Simulation summary

amorphous InGaZnO<sub>4</sub>, Ga atom (bonded to 4 O; to 5 O without the defect; 2.92 Å from the defect) at an O vacancy holding one H (charge -1; as H on metal; the missing O was bonded to 1 Ga and 3 Zn; nearest metals Zn at 1.8 Å, Zn at 1.9 Å, Zn at 2.0 Å, Ga at 3.0 Å and In at 3.3 Å) by HSE06 on r2SCAN geometries (remark: such values missed their lab check; a learned potential made the glass; it may ionize in a larger cell; metals trap two of the electrons, and in HSE06 such forms are almost never as stable as charge +1) -> ⁷¹Ga NMR quadrupolar coupling parameter C_Q -25.5 MHz